intermetallic Zr5CuSn3 (space group P63/mcm) by r2SCAN+rVV10 (remark: doubtful: it includes the strain energy of another functional's geometry) -> formation energy from the elements -0.6 eV/atom
gallium aluminum indium phosphide (GaAlInP3) (space group P1) by PW91 (remark: doubtful: it includes the strain energy of another functional's geometry) -> formation energy from the elements -0.4 eV/atom
ordered Sn0.25Ge0.75 (space group P-6m2) by DFT (PBE) -> formation energy from the elements 0.1 eV/atom
ZrPbGeSiO8 (space group P2) by DFT (PBE) -> formation energy from the elements -2.0 eV/atom
lutetium orthotantalate (space group Pc) by MS2 (remark: doubtful: it includes the strain energy of another functional's geometry) -> formation energy from the elements -3.3 eV/atom
lanthanum lutetium oxide (space group P3m1) by revPBE (remark: doubtful: it includes the strain energy of another functional's geometry) -> formation energy from the elements -3.2 eV/atom
Na4Mg2SeS3 (space group P1) by DFT (PBEsol) -> formation energy from the elements -1.1 eV/atom
scandium lead carbide (Sc3PbC) (space group Pm-3m) by RPBE -> formation energy from the elements -0.7 eV/atom
Ga2Al3Sb5 (space group R3m) by DFT (LDA) -> formation energy from the elements -0.1 eV/atom
HfSi3CGe3 (space group Pmm2) by DFT (PBE) (remark: doubtful: it includes the strain energy of another functional's geometry) -> formation energy from the elements 0.1 eV/atom
MgVGa2 (space group P-43m) by DFT (PBE) -> formation energy from the elements 0.2 eV/atom
Y2GaAlN4 (space group Imma), Imma order with 62% unlike pairs by DFT (PBEsol) -> formation energy from the elements -1.1 eV/atom
potassium lithium aluminum fluoride (K4LiAlF8) (space group C2/m) by DFT (PBE) -> formation energy from the elements -3.0 eV/atom
rubidium zinc chloride (Rb3ZnCl5) (space group I4/mcm) by DFT (PBEsol) -> formation energy from the elements -1.8 eV/atom
Heusler LuCu2In by revTPSS (remark: doubtful: it includes the strain energy of another functional's geometry) -> formation energy from the elements -0.3 eV/atom
ordered In0.5Ga0.5Sb0.25As0.75 (space group R3m) by DFT (PBEsol) -> formation energy from the elements -0.2 eV/atom
InBiC3N6 (space group R3c) by DFT (PBEsol) -> formation energy from the elements 0.1 eV/atom
intermetallic PtAgCu2 (space group C2/m) by DFT (PBE) (remark: doubtful: it includes the strain energy of another functional's geometry) -> formation energy from the elements 0.0 eV/atom
NbSiC2 (space group R3m) by MACE-MPA-0 (machine-learned potential) -> formation energy from the elements 0.1 eV/atom
intermetallic Ti2W2RuCu3 (space group I4mm) by DFT (PBEsol) (remark: doubtful: it includes the strain energy of another functional's geometry) -> formation energy from the elements 0.0 eV/atom
BiSb3Te6, freestanding sheet by DFT (PBE) -> formation energy from the elements -0.1 eV/atom
Ge3N4 (space group I-43d) by DFT (PBE) -> formation energy from the elements 0.0 eV/atom; vs expt.: Ge3N4 (phase not stated): formation enthalpy = -15.1 kcal/mol, or -0.0935 eV/atom (298 K)
gallium aluminum antimonide (GaAl2Sb3) (space group Cc) by DFT (PBEsol) -> formation energy from the elements -0.1 eV/atom
Ta3Si5Ge8 (space group Pmm2) by PET-MAD-S 1.6 (machine-learned potential) -> formation energy from the elements 0.5 eV/atom